[DFT-r2SCAN] MgSr2 [P4/mmm]: nearest-neighbour Sr–Mg distance = 3.63 Å, nearest-neighbour spacing d(Sr–Sr) = 4.14 Å
[DFT-r2SCAN] Sn6Ti10B [P-31m]: Ti 3d orbital occupancy per atom = 2.9, occupied Ti 3d band center relative to the Fermi level = -1.46 eV, Sn 5s orbital occupancy per atom = 1.4, occupied Sn 5s band center relative to the Fermi level = -7.98 eV, Sn 5p orbital occupancy per atom = 3.1, occupied Sn 5p band center relative to the Fermi level = -2.91 eV